Simulation summary

## orthorhombic Ca$_4$Mg$_2$Pd$_5$AuAs$_8$ (No. 38), small pair separation
TM results
mean density of states in a window of roughly ±0.4 eV centred on E$_F$: 0.350 states/eV per atom

## monoclinic PdAu$_2$Sn$_2$Sb$_2$ (No. 12)
PBEsol+DMFT results
max. long-lived d moment (PM state): 0.009 μ_B
largest instantaneous d-shell magnetic moment: 0.710 μ_B
quasiparticle mass enhancement factor m*/m$_b$: 1.003

## tetragonal Hf$_2$VC$_3$ (No. 139)
r2SCAN results
mean density of states in a window of roughly ±0.4 eV centred on E$_F$: 0.385 states/eV per atom

## tetragonal Ti$_2$MoAl (No. 123)
r2SCAN results
mean density of states in a window of roughly ±0.4 eV centred on E$_F$: 0.663 states/eV per atom

## AlB2-type thorium disilicide, neutral vacancy on the Si sublattice ($\mathrm{V_{Si}}$), 24 atoms/cell
r2SCAN results
mean density of states in a window of roughly ±0.4 eV centred on E$_F$: 0.535 states/eV per atom

## tetragonal WPd$_3$ (No. 139), (100) facet, d$_{slab}$ = 3.8 Å
TM results
work function φ: 5.09 eV

## GaAlBAs3 (Cm), (010) surface, 9.4 Å film
sX-LDA results
electron affinity (EA): 4.47 eV

## TiNbGaC (P-6m2), Ta substituting for Nb, 1 in 8
BEEF-vdW results
energy of substitution: 0.01 eV

## LaSb (P4/mmm), (110) surface, 8.8 Å film
r2SCAN results
remark: doubtful
mean density of states in a window of roughly ±0.2 eV centred on E$_F$: 0.422 states/eV per atom

## Pt$_4$Ag, (101) surface slab, t$_{film}$ ≈ 10 Å, surface ∥ parent {531}_cubic, outermost Pt → Rh
HSE06 results
remark: doubtful
work function φ: 4.57 eV

## orthorhombic TiTaNi$_2$Si$_2$ (No. 38)
PET-OMat-S (machine-learned potential) results
bulk modulus B: 163 GPa

## tetragonal AuCu$_2$GaS$_4$ (No. 121), P dopant on a S site ($\mathrm{P_{S}}$), 1 of 16 replaced
HSE06 results
mean density of states in a window of roughly ±0.4 eV centred on E$_F$: 0.413 states/eV per atom

## orthorhombic CsO$_2$Cl (No. 63), (100) facet, d$_{slab}$ = 16.2 Å
PBEsol+D3 results
remark: doubtful: it includes the strain energy of another functional's geometry
surface energy γ: 0.37 J/m²

## Al4PAsSb2 (Cm), (010) surface, 10.4 Å film
HSE06 results
avg. NN distance r$_{NN}$: 2.448 Å
separation of the film's two opposite outermost atomic planes: 9.068 Å
separation of the closest pair of atoms: 2.317 Å

## rhombohedral Sc$_4$RhNi$_2$Zn (No. 166)
LDA results
mean density of states in a window of roughly ±0.4 eV centred on E$_F$: 0.701 states/eV per atom

## Hf3Zr2S2Se8 (Cm), sheet, 1 layer
r2SCAN+rVV10 results
directionally averaged hole effective mass (harmonic mean): 0.205 m₀